Crystal & Case & observed & Theory & Calculated widest gap in the density of states around EF [eV] & Calculated E_LUMO − E_HOMO [eV] \\
\hline
baddeleyite-type titania & Te_Ti center, site fraction 1/16 & TiO2 (TiO2(B)): band gap = 3.0 eV (n-type) & r²SCAN50 & 5.538 & 5.538 \\